Calculated properties

Compound, Symmetry, System, Method, Remark, Result
Tm2AlC, No. 194, -, DFT-HSE06, 4f levels left out, computed energy band gap 0.00 eV
MnPt2Al4, No. 166, -, r²SCAN+rVV10, -, elastic shear modulus 75 GPa; Young's modulus E 192 GPa
UAl3, Pm-3m, -, "r²SCAN, from the Fermi surface", -, mean plasma frequency 4.83 eV
K3Ta4O12, Im-3m, "neutral O vacancy, O-rich", DFT-r2SCAN, -, defect formation energy 0.10 eV